DFT results

Q: What does r²SCAN give for MnCoPtAl [F-43m]?
A: The ΔEf is -0.74 eV per atom.

Task: estimate the GGA-PBEsol result for YBi5Sc2O12 [P1].
Answer: ΔEf -2.15 eV per atom

Task: estimate the GGA-PBEsol result for LaZnSi [P6_3/mmc].
Answer: ΔEf -0.66 eV per atom

Q: What does GGA-PBEsol give for Zr5Ti3Co2Ag6 [I4mm]?
A: The ΔEf is -0.10 eV per atom.